First-principles data

When HfTiIr2 intermetallic in P4/mmm is calculated with r2SCAN, the net magnetic moment μ is 0.00 μ_B/atom. We ran HSE06 on luzonite-type InGa3As4 and found that its theoretical direct gap Eg^dir is 1.00 eV and its theoretical band-gap energy (incl. SOC) is 0.88 eV. In experiments on In0.25Ga0.75As (alloy, F-43m), the band gap is 1.18 eV (film, strained on GaAs, optical measurement). When Ag3Po2 in P21/m is calculated with r2SCAN, the ΔEf is 0.00 eV atom⁻¹. We ran r2SCAN on CsBa2Ta2O6(BO3) in P-421m and found that its modulus of elasticity in shear is 43 GPa and its Young's modulus E is 110 GPa. We ran r2SCAN on PaCN in C2/m and found that its net magnetic moment μ is 0.00 μ_B/atom. We ran r²SCAN+rVV10 on the (01-11) surface of MoAs2Te2 in P3m1 (remark: may be polar) and found that its γ_surf is 0.80 J/m². When Zn2Zr7N10 (zinc zirconium nitride) in C2/m is calculated with r2SCAN, the net magnetic moment μ is 0.00 μ_B/atom. When TiVInC in P63mc is calculated with r2SCAN, the mass per unit volume is 6.63 g/cm3, the energy relative to competing phases is 4 meV atom⁻¹, the cohesive energy (E_coh) is 5.45 eV atom⁻¹ and the total DOS at the Fermi energy is 0.49 per eV per atom. We ran r2SCAN on Fe4Ga intermetallic in I4/m and found that its max. atomic moment is 2.73 Bohr magnetons, its net magnetization is 1.99 T, its magnitude of the spin polarization at the Fermi level is 48 % and its energy of the lowest non-ferromagnetic order relative to the ferromagnetic state is 176 meV per magnetic atom. When Ba3Sr3In2Ir2O12 in R32 is calculated with HSE06, the theoretical electronic band gap is 2.60 eV. When CsNaLa2Th5Sb8 in P3m1 is calculated with r²SCAN+rVV10, the mass per unit volume is 7.22 g/cm3, the energy relative to competing phases is 35 meV atom⁻¹, the cohesive energy (E_coh) is 4.88 eV atom⁻¹ and the total DOS at the Fermi energy is 0.42 per eV per atom. We ran PBEsol on BaSc4Ti22Tc24 intermetallic in P4/mmm and found that its mean atomic volume is 16.2 A^3/atom. We ran r2SCAN on Ag7GeS6 in P213 and found that its mass per unit volume is 5.92 g/cm3, its energy relative to competing phases is 27 meV atom⁻¹, its cohesive energy (E_coh) is 3.17 eV atom⁻¹ and its total DOS at the Fermi energy is 0.70 per eV per atom. We ran r²SCAN+rVV10 on Th2HgTe (thorium mercury telluride) in I4/mmm and found that its net magnetic moment μ is 0.00 μ_B/atom. When GeSi9 in I-4 is calculated with HSE06, the theoretical direct gap Eg^dir is 1.82 eV and the theoretical band-gap energy (incl. SOC) is 1.09 eV. When the (0001) surface of Ti2TaSn2C2 (titanium tantalum tin carbide) in P-3m1 is calculated with r2SCAN, the E_vac − EF is 5.07 eV. When the (100) surface of Pb8RhTi15O39F in Cm is calculated with r2SCAN (remark: may be polar), the γ_surf is 0.73 J/m². When NiCu11Ge4 (nickel copper germanide) in P21/m is calculated with HSE06, the mean atomic volume is 12.6 A^3/atom. We ran RPA, on RPBE's structures on the (010) surface of Pt3Ga2Si4 (platinum gallium silicide) in Pmmn and found that its H adsorption energy (RPA) is -0.42 eV, its CO adsorption energy E_ads calculated within the random-phase approximation (RPA) is -0.53 eV and its E_ads(H) − E_ads(CO) (RPA) is 0.10 eV. When TiFeCo2Sb2 in P-4m2 is calculated with r2SCAN, the mass per unit volume is 7.79 g/cm3, the energy relative to competing phases is 120 meV atom⁻¹, the cohesive energy (E_coh) is 4.28 eV atom⁻¹ and the total DOS at the Fermi energy is 0.24 per eV per atom. When Ba2Zr2Al7As (barium zirconium aluminum arsenide) in P-3m1 is calculated with PBEsol, the mean atomic volume is 23.9 A^3/atom. We ran r²SCAN+rVV10 on NaNi7Bi intermetallic in P4/nmm and found that its ⟨γ⟩_Wulff is 0.82 J/m², its surface area fraction of the dominant form on the equilibrium crystal shape is 65 %, its equilibrium morphology flatness is 3.6, its elongation of the equilibrium crystal habit is 1, its sphericity (Wulff construction) is 0.70 and its formation energy of a 5 nm nanoparticle is 0.135 eV atom⁻¹. When TiAl2Si (titanium aluminum silicide) in I4/mmm is calculated with r2SCAN, the ⟨γ⟩_Wulff is 1.34 J/m², the equilibrium morphology flatness is 1, the elongation of the equilibrium crystal habit is 1.07, the sphericity (Wulff construction) is 0.91 and the formation energy of a 5 nm nanoparticle is -0.245 eV atom⁻¹. When the (001) surface of GdBi11O12(SO3)6 in P1 is calculated with r2SCAN (remark: may be polar), the γ_surf is 0.47 J/m².